Task: estimate the MACE-MPA-0 (machine-learned potential) result for neutral Va<sub>Al</sub> (site 1 of 3) in Al3 As7 Ga4 [Cm, #8] (42-atom supercell, elemental reference states).
Answer: formation enthalpy 3.30 eV

Task: estimate the PBE result for Al2 Cu1 Ru1 (110) [Cmme, #67] (6.5 Å thick layer).
Answer: density of states N(E) averaged over approximately E<sub>F</sub> ± 0.2 eV 0.518 states/eV per atom

Task: estimate the MACE-MPA-0 (machine-learned potential) result for P<sub>N</sub> in B1 ZrN (1/16 substitution).
Answer: energy of substitution 1.96 eV

Q: What does LDA+U give for a sheet of CrGaS2Br2 [Pmm2] (1 layer)?
A: The net magnetization is 0.50 μB/atom.

Task: estimate the LDA result for a free-standing 2D crystal of Bi1 Nb1 Se4.
Answer: lattice parameter a 3.678 Å, b lattice parameter 6.844 Å, average nearest-neighbour interatomic distance 2.611 Å, vertical distance between the top and bottom atoms 3.203 Å and mean bond length at the Nb site for 6-fold coordination 2.580 Å

Task: estimate the PBE result for C1 Ge2 Si8 Sn1 [P1, #1] (remark: doubtful: it includes the strain energy of another functional's geometry).
Answer: enthalpy of mixing ΔH<sub>mix</sub> from the P-1 end members SnGeSi<sub>4</sub> and GeCSi<sub>4</sub> 100.3 meV/atom

Q: What does PBEsol give for ZnCd3TeSe2S [Cm]?
A: The volume per atom is 27.2 Å^3/atom.

Task: estimate the PET-OMAD-S (machine-learned potential) result for P substituting for As in CaNi2As2 [I4/mmm] (1 in 10).
Answer: energy of substitution -0.66 eV

Task: estimate the r2SCAN result for Ge1 Si3 Ta1 Ti1 [C2, #5].
Answer: enthalpy of mixing ΔH<sub>mix</sub> from the C2 end members Ti<sub>2</sub>GeSi<sub>3</sub> and Ta<sub>2</sub>GeSi<sub>3</sub> -15.08 meV/atom

Task: estimate the SevenNet-0 (machine-learned potential) result for Mg3ZnSO3 [Amm2].
Answer: formation enthalpy -1.89 eV/atom

Q: What does PBEsol give for Nb1 O4 W1 (010) [Cmmm, #65] (10.5 Å thick layer)?
A: The density of states N(E) averaged over approximately E<sub>F</sub> ± 0.2 eV is 0.477 states/eV per atom.

Q: What does PBE+D3(BJ) give for Se<sub>Cl</sub> in Br3 Cl3 Hf1 Zr1 [P31m, #157] (dopant: Se, 11.1%)?
A: The density of states N(E) averaged over approximately E<sub>F</sub> ± 0.4 eV is 0.171 states/eV per atom.